Computed values

TaW2Mo2 intermetallic [I4/mmm, tetragonal]; PBEsol+SOC (remark: doubtful: it includes the strain energy of another functional's geometry); formation enthalpy -0.1 eV/atom
Ac1 Na1 Pb2 S3 Se1 [Immm, orthorhombic]; PBEsol; polycrystalline longitudinal elastic wave velocity v_l 3.658 km s⁻¹; transverse elastic wave velocity in the polycrystal 2.007 km s⁻¹; θ_D from elastic constants 222.7 K
ordered PbSe1.5S0.5 [Fmm2, orthorhombic]; TPSS; V/N 26 Å3/atom
magnesium lead tin sulfide Mg2Pb2SnS5 [R3m, rhombohedral], external pressure of 2 GPa; r²SCANh; calculated min. direct gap 1.405 eV